Relaxed structures from a DFT study of ZnEt2 adsorbed on GaN(10-10), with one OH on each top Ga and one H on each top N

They can include metastable forms and reference structures, such as a clean host or a free molecule. Learned potentials proposed many of the starting structures, and made any amorphous part.

A slab (C4Ga48H34N48O12Zn), relaxed in r2SCAN+rVV10 with the first 66 atoms held:
147
Lattice="10.8451 0 0 -4.9375 9.0948 0 0 0 38" pbc="T T F"
H 3.904 1.335 5
H 6.695 2.85 5.001
H -1.358 4.366 5.001
H 1.434 5.881 5.001
H 4.227 7.397 5
H -3.826 8.913 5
O 1.875 0.175 5.474
O 4.667 1.692 5.474
O 7.458 3.207 5.474
O -0.595 4.723 5.474
O 2.197 6.238 5.474
O 4.99 7.754 5.474
H 8.355 1.286 6.27
H 0.302 2.801 6.27
H 3.094 4.317 6.27
H 5.886 5.833 6.27
H -2.167 7.349 6.27
H 0.626 8.865 6.27
Ga 1.416 0.73 7.147
Ga 4.208 2.245 7.147
Ga 7 3.761 7.147
Ga -1.053 5.277 7.147
Ga 1.739 6.793 7.147
Ga 4.531 8.308 7.147
N 8.535 0.926 7.213
N 0.482 2.442 7.213
N 3.275 3.957 7.213
N 6.067 5.473 7.213
N -1.986 6.989 7.213
N 0.806 8.505 7.213
Ga 6.812 0.773 8.089
N 3.098 0.956 8.089
Ga -1.241 2.288 8.089
N 5.89 2.471 8.09
Ga 1.551 3.804 8.089
N -2.163 3.987 8.09
Ga 4.343 5.32 8.089
N 0.629 5.503 8.089
Ga -3.71 6.836 8.089
N 3.421 7.019 8.089
Ga -0.918 8.352 8.089
N -4.632 8.535 8.089
Ga 0.002 0.001 9.917
N 7.124 0.199 9.915
Ga 2.794 1.516 9.917
N -0.929 1.715 9.915
Ga 5.586 3.032 9.918
N 1.863 3.231 9.915
Ga -2.467 4.548 9.918
N 4.656 4.747 9.915
Ga 0.325 6.064 9.917
N -3.397 6.262 9.915
Ga 3.117 7.58 9.917
N -0.605 7.778 9.915
Ga 5.424 0.001 10.837
N 1.702 0.199 10.839
Ga 8.216 1.518 10.838
N 4.494 1.715 10.839
Ga 0.163 3.033 10.837
N 7.285 3.231 10.84
Ga 2.955 4.549 10.837
N -0.767 4.746 10.839
Ga 5.747 6.064 10.838
N 2.025 6.262 10.839
Ga -2.306 7.58 10.837
N 4.817 7.778 10.839
Ga 1.399 0.761 12.674
N 8.521 0.956 12.663
Ga 4.187 2.274 12.674
N 0.472 2.475 12.672
Ga 6.981 3.791 12.669
N 3.254 3.985 12.671
Ga -1.069 5.306 12.671
N 6.052 5.503 12.662
Ga 1.72 6.821 12.671
N -1.997 7.022 12.669
Ga 4.513 8.339 12.669
N 0.786 8.533 12.669
Ga 6.819 0.76 13.578
N 3.097 0.959 13.608
Ga -1.233 2.273 13.583
N 5.89 2.472 13.589
Ga 1.56 3.789 13.606
N -2.162 3.986 13.587
Ga 4.352 5.306 13.581
N 0.63 5.503 13.599
Ga -3.703 6.824 13.577
N 3.422 7.019 13.587
Ga -0.91 8.338 13.599
N -4.631 8.536 13.591
Ga -0.006 0.013 15.419
N 7.124 0.199 15.398
Ga 2.786 1.53 15.44
N -0.928 1.708 15.404
Ga 5.582 3.047 15.414
Ga -2.477 4.566 15.41
N 4.66 4.742 15.402
Ga 0.318 6.077 15.424
N -3.4 6.261 15.394
Ga 3.109 7.598 15.41
N -0.607 7.776 15.438
N 1.864 3.23 15.454
N 1.713 0.165 16.305
Ga 8.231 1.483 16.346
N 4.518 1.688 16.303
N 7.308 3.199 16.286
N -0.756 4.717 16.286
Ga 5.766 6.033 16.341
N 2.044 6.237 16.29
N 4.831 7.743 16.287
Ga 0.154 3.002 16.367
Ga 2.985 4.538 16.365
Ga -2.302 7.546 16.352
Ga 0.511 9.072 16.353
H 7.129 3.554 17.231
H -0.946 5.07 17.231
H 1.846 6.597 17.23
H 4.631 8.086 17.232
H 1.529 0.495 17.259
H 4.345 2.039 17.251
O 8.409 0.773 18.014
O 0.236 2.242 18.021
O 3.597 4.042 18.011
O 6.268 5.502 18.011
O -1.986 6.849 18.013
O 0.875 8.404 18.016
H -2.798 6.452 18.374
H 1.619 8.88 18.421
H 9.147 1.199 18.474
H 5.514 5.111 18.474
H 0.842 5.168 18.526
H 0.523 2.84 18.721
H 2.975 4.136 18.739
H 3.324 0.845 18.752
H -2.975 9.071 19.45
C 0.53 5.447 19.546
Zn -0.384 7.217 19.586
C 2.87 0.534 19.701
H -0.204 4.686 19.849
H 2.547 1.454 20.208
H 2.525 6.101 20.164
C 1.743 5.406 20.488
C -1.099 8.786 20.533
H 2.21 4.415 20.592
H 4.688 0.314 20.84
H 1.464 5.708 21.5
H -1.589 8.487 21.466

A slab (C4Ga48H34N48O12Zn), relaxed in r2SCAN+rVV10 with the first 66 atoms held:
147
Lattice="10.8451 0 0 -4.9375 9.0948 0 0 0 38" pbc="T T F"
H 3.904 1.335 5
H 6.695 2.85 5.001
H -1.358 4.366 5.001
H 1.434 5.881 5.001
H 4.227 7.397 5
H -3.826 8.913 5
O 1.875 0.175 5.474
O 4.667 1.692 5.474
O 7.458 3.207 5.474
O -0.595 4.723 5.474
O 2.197 6.238 5.474
O 4.99 7.754 5.474
H 8.355 1.286 6.27
H 0.302 2.801 6.27
H 3.094 4.317 6.27
H 5.886 5.833 6.27
H -2.167 7.349 6.27
H 0.626 8.865 6.27
Ga 1.416 0.73 7.147
Ga 4.208 2.245 7.147
Ga 7 3.761 7.147
Ga -1.053 5.277 7.147
Ga 1.739 6.793 7.147
Ga 4.531 8.308 7.147
N 8.535 0.926 7.213
N 0.482 2.442 7.213
N 3.275 3.957 7.213
N 6.067 5.473 7.213
N -1.986 6.989 7.213
N 0.806 8.505 7.213
Ga 6.812 0.773 8.089
N 3.098 0.956 8.089
Ga -1.241 2.288 8.089
N 5.89 2.471 8.09
Ga 1.551 3.804 8.089
N -2.163 3.987 8.09
Ga 4.343 5.32 8.089
N 0.629 5.503 8.089
Ga -3.71 6.836 8.089
N 3.421 7.019 8.089
Ga -0.918 8.352 8.089
N -4.632 8.535 8.089
Ga 0.002 0.001 9.917
N 7.124 0.199 9.915
Ga 2.794 1.516 9.917
N -0.929 1.715 9.915
Ga 5.586 3.032 9.918
N 1.863 3.231 9.915
Ga -2.467 4.548 9.918
N 4.656 4.747 9.915
Ga 0.325 6.064 9.917
N -3.397 6.262 9.915
Ga 3.117 7.58 9.917
N -0.605 7.778 9.915
Ga 5.424 0.001 10.837
N 1.702 0.199 10.839
Ga 8.216 1.518 10.838
N 4.494 1.715 10.839
Ga 0.163 3.033 10.837
N 7.285 3.231 10.84
Ga 2.955 4.549 10.837
N -0.767 4.746 10.839
Ga 5.747 6.064 10.838
N 2.025 6.262 10.839
Ga -2.306 7.58 10.837
N 4.817 7.778 10.839
Ga 1.398 0.759 12.67
N 8.522 0.956 12.662
Ga 4.188 2.273 12.671
N 0.472 2.475 12.669
Ga 6.982 3.792 12.669
N 3.255 3.985 12.668
Ga -1.069 5.308 12.675
N 6.053 5.503 12.663
Ga 1.718 6.822 12.674
N -1.997 7.022 12.672
Ga 4.512 8.338 12.669
N 0.786 8.533 12.672
Ga 6.823 0.758 13.58
N 3.097 0.955 13.596
Ga -1.234 2.277 13.579
N 5.892 2.47 13.585
Ga 1.559 3.793 13.598
N -2.163 3.989 13.592
Ga 4.35 5.308 13.578
N 0.628 5.507 13.609
Ga -3.702 6.821 13.584
N 3.42 7.02 13.592
Ga -0.909 8.335 13.605
N -4.631 8.534 13.587
Ga 10.834 0.017 15.408
N 7.131 0.194 15.401
Ga 2.784 1.533 15.419
N -0.929 1.714 15.398
Ga 5.578 3.05 15.406
N 1.862 3.232 15.436
Ga -2.477 4.561 15.419
N 4.657 4.747 15.395
Ga 0.321 6.077 15.443
N -3.398 6.258 15.408
Ga 3.112 7.591 15.42
N -0.605 7.777 15.453
N 1.712 0.172 16.288
Ga 8.236 1.484 16.346
N 4.51 1.69 16.277
N 7.299 3.193 16.286
N -0.758 4.713 16.303
Ga 5.76 6.03 16.345
N 2.051 6.23 16.311
N 4.839 7.746 16.288
Ga 0.167 3.002 16.352
Ga 2.983 4.52 16.358
Ga -2.312 7.551 16.364
Ga 0.516 9.092 16.355
H 1.506 0.531 17.227
H 4.316 2.052 17.218
H 7.098 3.537 17.231
H 4.659 8.102 17.233
H -0.947 5.039 17.257
H 1.879 6.568 17.264
O 8.745 0.946 18.011
O 0.511 2.35 18.024
O 3.402 3.823 17.999
O 5.927 5.306 18.01
O -2.24 6.79 18.021
O 1.118 8.618 18.007
H -0.284 1.936 18.401
H 4.17 4.293 18.368
H 7.994 0.548 18.475
H 6.639 5.741 18.5
H 3.111 0.71 18.638
H -1.817 7.307 18.714
H 0.481 8.665 18.726
H 0.663 5.577 18.75
H 3.052 6.248 19.333
H 4.414 1.525 19.493
C 3.491 0.953 19.639
Zn 1.799 3.407 19.635
C 1.124 5.264 19.701
C 2.247 6.241 20.079
H -1.16 9.093 20.117
H 1.915 7.279 20.189
H 0.315 5.338 20.438
C 2.465 1.738 20.454
H 1.591 1.101 20.641
H 2.716 5.955 21.025
H 2.886 1.947 21.443

A slab (C4Ga48H34N48O12Zn), relaxed in r2SCAN+rVV10 with the first 66 atoms held:
147
Lattice="10.8451 0 0 -4.9375 9.0948 0 0 0 38" pbc="T T F"
H 3.904 1.335 5
H 6.695 2.85 5.001
H -1.358 4.366 5.001
H 1.434 5.881 5.001
H 4.227 7.397 5
H -3.826 8.913 5
O 1.875 0.175 5.474
O 4.667 1.692 5.474
O 7.458 3.207 5.474
O -0.595 4.723 5.474
O 2.197 6.238 5.474
O 4.99 7.754 5.474
H 8.355 1.286 6.27
H 0.302 2.801 6.27
H 3.094 4.317 6.27
H 5.886 5.833 6.27
H -2.167 7.349 6.27
H 0.626 8.865 6.27
Ga 1.416 0.73 7.147
Ga 4.208 2.245 7.147
Ga 7 3.761 7.147
Ga -1.053 5.277 7.147
Ga 1.739 6.793 7.147
Ga 4.531 8.308 7.147
N 8.535 0.926 7.213
N 0.482 2.442 7.213
N 3.275 3.957 7.213
N 6.067 5.473 7.213
N -1.986 6.989 7.213
N 0.806 8.505 7.213
Ga 6.812 0.773 8.089
N 3.098 0.956 8.089
Ga -1.241 2.288 8.089
N 5.89 2.471 8.09
Ga 1.551 3.804 8.089
N -2.163 3.987 8.09
Ga 4.343 5.32 8.089
N 0.629 5.503 8.089
Ga -3.71 6.836 8.089
N 3.421 7.019 8.089
Ga -0.918 8.352 8.089
N -4.632 8.535 8.089
Ga 0.002 0.001 9.917
N 7.124 0.199 9.915
Ga 2.794 1.516 9.917
N -0.929 1.715 9.915
Ga 5.586 3.032 9.918
N 1.863 3.231 9.915
Ga -2.467 4.548 9.918
N 4.656 4.747 9.915
Ga 0.325 6.064 9.917
N -3.397 6.262 9.915
Ga 3.117 7.58 9.917
N -0.605 7.778 9.915
Ga 5.424 0.001 10.837
N 1.702 0.199 10.839
Ga 8.216 1.518 10.838
N 4.494 1.715 10.839
Ga 0.163 3.033 10.837
N 7.285 3.231 10.84
Ga 2.955 4.549 10.837
N -0.767 4.746 10.839
Ga 5.747 6.064 10.838
N 2.025 6.262 10.839
Ga -2.306 7.58 10.837
N 4.817 7.778 10.839
Ga 1.399 0.759 12.671
N 8.519 0.954 12.662
Ga 4.189 2.273 12.671
N 0.472 2.475 12.669
Ga 6.983 3.792 12.669
N 3.255 3.985 12.669
Ga -1.068 5.309 12.675
N 6.055 5.504 12.661
Ga 1.718 6.821 12.675
N -1.995 7.022 12.671
Ga 4.512 8.338 12.67
N 0.785 8.532 12.671
Ga 6.821 0.756 13.583
N 3.098 0.955 13.598
Ga -1.235 2.276 13.575
N 5.893 2.47 13.584
Ga 1.559 3.791 13.601
N -2.162 3.989 13.591
Ga 4.352 5.31 13.572
N 0.629 5.506 13.613
Ga -3.7 6.822 13.581
N 3.419 7.02 13.593
Ga -0.908 8.336 13.606
N -4.631 8.534 13.588
Ga -0.008 0.019 15.411
N 7.126 0.191 15.405
Ga 2.786 1.531 15.422
N 9.91 1.712 15.391
Ga 5.577 3.051 15.405
N 1.862 3.231 15.443
Ga -2.475 4.56 15.419
N 4.663 4.751 15.386
Ga 0.319 6.077 15.447
N -3.392 6.258 15.403
Ga 3.111 7.591 15.422
N -0.605 7.776 15.453
N 1.714 0.172 16.291
Ga 8.233 1.484 16.342
N 4.512 1.69 16.279
N 7.299 3.194 16.285
Ga 2.99 4.527 16.347
N -0.757 4.712 16.311
Ga 5.766 6.033 16.338
N 2.048 6.231 16.318
N 4.84 7.747 16.288
Ga 0.162 2.995 16.352
Ga -2.313 7.554 16.365
Ga 0.512 9.089 16.365
H 1.513 0.537 17.23
H 4.322 2.062 17.217
H 7.098 3.536 17.23
H 4.662 8.099 17.234
H -0.947 5.041 17.264
H 1.878 6.566 17.273
O 8.725 0.938 18.01
O 0.473 2.267 17.998
O 3.467 3.849 17.975
O 5.947 5.322 18.007
O -2.212 6.795 18.02
O 1.087 8.62 18.031
H 4.228 4.335 18.338
H -0.344 1.887 18.366
H 7.966 0.555 18.474
H 6.68 5.747 18.474
H 3.254 0.943 18.737
H 0.435 8.701 18.734
H -2.061 7.399 18.754
H 0.636 5.005 18.97
Zn 2.035 3.012 19.556
H 2.889 6.045 19.551
C 2.931 1.253 19.747
H -3.751 9.026 19.764
C 1.163 4.744 19.903
H 3.858 1.374 20.322
C 2.092 5.897 20.289
C 2.075 0.146 20.369
H 1.569 6.858 20.385
H -2.329 8.289 20.518
H 0.368 4.646 20.651
H 2.59 5.71 21.244
H 1.709 0.434 21.357

A slab (C4Ga48H34N48O12Zn), relaxed in r2SCAN+rVV10 with the first 66 atoms held:
147
Lattice="10.8451 0 0 -4.9375 9.0948 0 0 0 38" pbc="T T F"
H 3.904 1.335 5
H 6.695 2.85 5.001
H -1.358 4.366 5.001
H 1.434 5.881 5.001
H 4.227 7.397 5
H -3.826 8.913 5
O 1.875 0.175 5.474
O 4.667 1.692 5.474
O 7.458 3.207 5.474
O -0.595 4.723 5.474
O 2.197 6.238 5.474
O 4.99 7.754 5.474
H 8.355 1.286 6.27
H 0.302 2.801 6.27
H 3.094 4.317 6.27
H 5.886 5.833 6.27
H -2.167 7.349 6.27
H 0.626 8.865 6.27
Ga 1.416 0.73 7.147
Ga 4.208 2.245 7.147
Ga 7 3.761 7.147
Ga -1.053 5.277 7.147
Ga 1.739 6.793 7.147
Ga 4.531 8.308 7.147
N 8.535 0.926 7.213
N 0.482 2.442 7.213
N 3.275 3.957 7.213
N 6.067 5.473 7.213
N -1.986 6.989 7.213
N 0.806 8.505 7.213
Ga 6.812 0.773 8.089
N 3.098 0.956 8.089
Ga -1.241 2.288 8.089
N 5.89 2.471 8.09
Ga 1.551 3.804 8.089
N -2.163 3.987 8.09
Ga 4.343 5.32 8.089
N 0.629 5.503 8.089
Ga -3.71 6.836 8.089
N 3.421 7.019 8.089
Ga -0.918 8.352 8.089
N -4.632 8.535 8.089
Ga 0.002 0.001 9.917
N 7.124 0.199 9.915
Ga 2.794 1.516 9.917
N -0.929 1.715 9.915
Ga 5.586 3.032 9.918
N 1.863 3.231 9.915
Ga -2.467 4.548 9.918
N 4.656 4.747 9.915
Ga 0.325 6.064 9.917
N -3.397 6.262 9.915
Ga 3.117 7.58 9.917
N -0.605 7.778 9.915
Ga 5.424 0.001 10.837
N 1.702 0.199 10.839
Ga 8.216 1.518 10.838
N 4.494 1.715 10.839
Ga 0.163 3.033 10.837
N 7.285 3.231 10.84
Ga 2.955 4.549 10.837
N -0.767 4.746 10.839
Ga 5.747 6.064 10.838
N 2.025 6.262 10.839
Ga -2.306 7.58 10.837
N 4.817 7.778 10.839
Ga 1.396 0.759 12.669
N 8.517 0.954 12.672
Ga 4.191 2.275 12.671
N 0.469 2.472 12.664
Ga 6.98 3.79 12.672
N 3.261 3.988 12.666
Ga -1.07 5.307 12.67
N 6.05 5.503 12.668
Ga 1.721 6.824 12.672
N -2.001 7.019 12.664
Ga 4.511 8.338 12.673
N 0.795 8.538 12.672
Ga 6.822 0.757 13.605
N 3.097 0.956 13.589
Ga -1.232 2.276 13.58
N 5.89 2.468 13.596
Ga 1.561 3.791 13.584
N -2.162 3.988 13.588
Ga 4.348 5.308 13.588
N 0.631 5.504 13.593
Ga -3.702 6.822 13.585
N 3.419 7.024 13.602
Ga -0.91 8.338 13.582
N -4.632 8.534 13.592
Ga -0.003 0.013 15.419
Ga 2.783 1.529 15.412
N -0.921 1.713 15.401
Ga 5.577 3.051 15.419
N 1.867 3.23 15.411
Ga -2.475 4.566 15.412
N 4.651 4.744 15.41
Ga 0.318 6.081 15.419
N -3.397 6.261 15.408
Ga 3.112 7.591 15.434
N -0.602 7.777 15.403
N 7.127 0.199 15.455
N 1.723 0.164 16.29
N 4.504 1.69 16.292
Ga 0.179 3.008 16.338
N 7.304 3.203 16.282
N -0.749 4.716 16.287
N 2.041 6.232 16.305
N 4.84 7.744 16.299
Ga 8.243 1.508 16.354
Ga 2.972 4.516 16.361
Ga 5.765 6.027 16.351
Ga -2.287 7.542 16.356
Ga 0.479 9.069 16.365
H 1.526 0.505 17.236
H 4.285 2.051 17.227
H 7.099 3.558 17.224
H -0.96 5.065 17.229
H 1.847 6.564 17.256
H 4.661 8.069 17.255
O 0.373 2.3 18.012
O 3.168 3.804 18.024
O 5.983 5.247 17.978
O -2.042 6.842 18.014
O 0.608 8.311 18.019
O 8.692 0.992 18.057
H 9.542 1.408 18.302
H -1.282 7.275 18.431
H 1.068 2.737 18.52
H 3.894 4.226 18.505
H 6.584 5.741 18.549
H 5.91 2.201 18.642
H 0.8 8.911 18.756
H 5.967 8.582 18.944
H 4.127 6.819 19.091
H 7.153 2.956 19.611
C 6.228 2.377 19.675
Zn 2.94 8.981 19.81
C 4.272 7.552 19.897
C 5.718 8.065 19.878
H 6.463 7.272 20.009
H 5.47 3.027 20.128
C 6.434 1.069 20.44
H 5.474 0.55 20.565
H 5.899 8.791 20.676
H 4.103 6.982 20.817
H 6.73 1.302 21.471

A slab (Ga48H24N48O12), relaxed in r2SCAN+rVV10 with the first 66 atoms held:
132
Lattice="10.8451 0 0 -4.9375 9.0948 0 0 0 31" pbc="T T F"
H 3.904 1.335 5
H 6.695 2.85 5.001
H -1.358 4.366 5.001
H 1.434 5.881 5.001
H 4.227 7.397 5
H -3.826 8.913 5
O 1.875 0.175 5.474
O 4.667 1.692 5.474
O 7.458 3.207 5.474
O -0.595 4.723 5.474
O 2.197 6.238 5.474
O 4.99 7.754 5.474
H 8.355 1.286 6.27
H 0.302 2.801 6.27
H 3.094 4.317 6.27
H 5.886 5.833 6.27
H -2.167 7.349 6.27
H 0.626 8.865 6.27
Ga 1.416 0.73 7.147
Ga 4.208 2.245 7.147
Ga 7 3.761 7.147
Ga -1.053 5.277 7.147
Ga 1.739 6.793 7.147
Ga 4.531 8.308 7.147
N 8.535 0.926 7.213
N 0.482 2.442 7.213
N 3.275 3.957 7.213
N 6.067 5.473 7.213
N -1.986 6.989 7.213
N 0.806 8.505 7.213
Ga 6.812 0.773 8.089
N 3.098 0.956 8.089
Ga -1.241 2.288 8.089
N 5.89 2.471 8.09
Ga 1.551 3.804 8.089
N -2.163 3.987 8.09
Ga 4.343 5.32 8.089
N 0.629 5.503 8.089
Ga -3.71 6.836 8.089
N 3.421 7.019 8.089
Ga -0.918 8.352 8.089
N -4.632 8.535 8.089
Ga 0.002 0.001 9.917
N 7.124 0.199 9.915
Ga 2.794 1.516 9.917
N -0.929 1.715 9.915
Ga 5.586 3.032 9.918
N 1.863 3.231 9.915
Ga -2.467 4.548 9.918
N 4.656 4.747 9.915
Ga 0.325 6.064 9.917
N -3.397 6.262 9.915
Ga 3.117 7.58 9.917
N -0.605 7.778 9.915
Ga 5.424 0.001 10.837
N 1.702 0.199 10.839
Ga 8.216 1.518 10.838
N 4.494 1.715 10.839
Ga 0.163 3.033 10.837
N 7.285 3.231 10.84
Ga 2.955 4.549 10.837
N -0.767 4.746 10.839
Ga 5.747 6.064 10.838
N 2.025 6.262 10.839
Ga -2.306 7.58 10.837
N 4.817 7.778 10.839
Ga 1.401 0.76 12.673
N 8.522 0.957 12.662
Ga 4.187 2.273 12.673
N 0.473 2.474 12.669
Ga 6.98 3.791 12.671
N 3.256 3.985 12.669
Ga -1.071 5.308 12.671
N 6.05 5.502 12.664
Ga 1.719 6.822 12.671
N -1.997 7.023 12.671
Ga 4.513 8.339 12.668
N 0.786 8.534 12.671
Ga 6.819 0.762 13.579
N 3.098 0.958 13.607
Ga -1.231 2.274 13.58
N 5.887 2.473 13.595
Ga 1.56 3.789 13.597
N -2.162 3.986 13.587
Ga 4.35 5.303 13.582
N 0.629 5.503 13.598
Ga -3.703 6.823 13.579
N 3.422 7.017 13.587
Ga -0.909 8.338 13.608
N -4.632 8.536 13.588
Ga -0.003 0.012 15.414
N 7.131 0.206 15.393
Ga 2.79 1.524 15.437
N -0.92 1.712 15.403
Ga 5.579 3.041 15.422
N 1.87 3.229 15.438
Ga -2.475 4.567 15.41
N 4.648 4.736 15.411
Ga 0.311 6.083 15.422
N 7.44 6.257 15.394
Ga 3.107 7.603 15.407
N -0.607 7.781 15.448
N 1.717 0.159 16.302
Ga 8.236 1.486 16.339
N 4.515 1.683 16.316
N 7.308 3.2 16.286
N -0.751 4.716 16.293
Ga 5.763 6.032 16.337
N 2.035 6.247 16.294
N 4.831 7.743 16.284
Ga 0.168 3.004 16.351
Ga 2.966 4.548 16.353
Ga -2.298 7.531 16.382
Ga 0.524 9.061 16.382
H 1.506 0.499 17.245
H 7.133 3.554 17.232
H -0.965 5.09 17.227
H 1.829 6.648 17.219
H 4.634 8.093 17.227
H 4.34 2.009 17.271
O 8.488 0.812 18.014
O 0.313 2.266 18.019
O 6.191 5.455 18.014
O -2.006 6.816 18.017
O 0.984 8.431 18.015
O 3.376 3.999 18.057
H 5.428 5.042 18.438
H -2.823 6.437 18.373
H 1.748 8.919 18.359
H 9.224 1.258 18.454
H 0.968 2.69 18.582
H 2.935 4.494 18.753
